{"compound": "low-density amorphous InGaZnO4 (4.75 g/cm³)", "system": "O atom (neighbours Zn at 1.85 Å (which has 3 O), Zn at 1.93 Å (4 O), In at 2.04 Å (4 O); 2.91 Å from the defect) at an O vacancy (charge 0; the missing O was bonded to 1 In and 1 Ga; nearest metals In at 1.6 Å, Ga at 1.6 Å, In at 3.2 Å, Zn at 3.6 Å and Ga at 3.8 Å)", "method": "LAK ΔSCF on r²SCAN geometries", "remark": "not checked against measurements; a learned potential made the glass", "O 1s core-level binding energy shift relative to the O average in the defect-free film [eV]": 0.44}
{"compound": "gaseous C2HF3", "system": "name: trifluoroethylene", "method": "ωB97M-V//ωB97X-D3(BJ)", "remark": "the ion is at best metastable", "EA_ad [eV]": -0.60}
{"compound": "a-In-Zn-O (cation ratio In:Zn = 5:1)", "system": "In atom (bonded to 6 O; 3.11 Å from the defect) at interstitial H (charge -1; as H on metal; nearest metals In at 1.8 Å, In at 2.6 Å, In at 2.7 Å, In at 3.0 Å and In at 3.1 Å)", "method": "LAK on r²SCAN geometries", "remark": "such values missed their lab check, which had only other elements; a learned potential made the glass; usually not the lowest form at this charge", "nuclear quadrupole interaction constant C_Q(¹¹⁵In) [MHz]": 231}
{"compound": "uncovered Mo(110) surface", "system": "reaction WCl4* → WCl3* + Cl* (further dissociation; following WCl5 → WCl4* + Cl*; the grafted W is bonded to four Mo of the surface), slab model with a 1.12 nm² lateral cell", "method": "r²SCAN+rVV10", "remark": "other bonds change too", "zero-point vibrational energy (ZPVE) correction to the reaction energy [eV]": 0.00}
{"compound": "the reaction N2H4* → 2 NH2* on Ru(0001) precovered with 1.3 (EtCp) per nm²", "system": "1.59 nm² cell", "method": "harmonic transition-state theory on rev-vdW-DF2", "remark": "this method missed its lab check on clean surfaces' barriers; any barrier to entering the layer is left out", "log10 of the reactive sticking coefficient at 300 °C, neglecting site blocking by the layer": 0.0}
{"compound": "α-cristobalite SiO2(101) surface with 4.9 single silanol groups per nm²", "system": "Si atom (in C4H11O3Si; bonded to 3 O, and to O of the surface) of the adsorbed product of the step O-Si(OEt)3* + H2O → O-Si(OH)(OEt)2* + EtOH (earlier: Si(OEt)4 binds at O-H and loses OEt as EtOH), coverage = 0.61/nm2", "method": "PBEsol ΔSCF on r²SCAN+rVV10 geometries", "remark": "its lab check passed, but had no case like this; the product may have lower forms", "Si 2p3/2 XPS peak position on a binding-energy scale zeroed at the adsorbate-free surface's vacuum level and calibrated with one measured line [eV]": 108.24, "Si 2p3/2 chemical shift referenced to the substrate's own Si 2p3/2 line [eV]": -0.16}
{"compound": "diamond cubic Si", "space_group": "Fd-3m", "system": "Au on Si's site, net spin 2 μB at charge +1 and 1 μB at charge 0", "method": "r2SCAN", "remark": "the spin is unsure", "ΔQ (+1/0) [amu^½ Å]": 1.49, "largest single-atom relaxation between charge states +1 and 0 [Å]": 0.09}
{"compound": "monoclinic HfO2", "space_group": "P2_1/c", "system": "(Nb_Hf + Vac_O) complex, O site type: 3 × Hf at mean 2.08 Å, spin polarization 1 μB at q = +2 and 0 μB at q = +1", "method": "r2SCAN", "remark": "the host also self-traps holes; such values missed their lab check", "full width at half maximum of the emission band at 0 K for hole capture at charge +1 [eV]": 0.47}
{"compound": "amorphous Si3N4 surface with 4.3 NH2 and 4.3 NH groups per nm² after MoO2Br2 reacts with N-H* to form N-MoO2Br* and release HBr", "system": "reaction MoO2Br* + H2 → MoHO2* + HBr, A = 1.16 nm², P = 10 Pa", "method": "transition-state theory on optB88-vdW//r²SCAN+rVV10", "remark": "not checked against measurements; its edge-sharing tetrahedra may be unusually reactive; one patch of a glass that a learned potential made; the precursor's own reaction is doubtful; the slab has a lower form", "Arrhenius Ea of the reaction from the adsorbed state at 250 °C [eV]": 1.25, "lg(k/s⁻¹) for the reaction starting from the adsorbed state, 250 °C": -2.1, "log10 of the fraction of impinging molecules that react at 250 °C": -14.6}
{"compound": "Ir_Zr in a-Ru50Zr50", "system": "unweighted average over sites", "method": "RPBE on r²SCAN geometries", "remark": "not checked against measurements; a learned potential made the glass; only 1 site gave a value; sites were chosen for an easy hop of the host's atom", "impurity–vacancy binding energy with a neighboring V_Zr (positive values mean attraction) [eV]": 0.00, "barrier to jump into a neighbouring Zr vacancy [eV]": 0.41}
{"compound": "SnCa2Ge2", "space_group": "P4/mbm", "system": "r²SCAN geometry", "method": "r²SCAN + spin-orbit coupling", "ρλ along the a axis at constant λ [×10⁻¹⁶ Ω m²]": 17.9, "ρ₀λ product along c (constant mean free path approximation) [×10⁻¹⁶ Ω m²]": 26.2, "resistivity-mean free path product ρλ in the constant-λ approximation (from the orientationally averaged conductivity) [×10⁻¹⁶ Ω m²]": 20.0}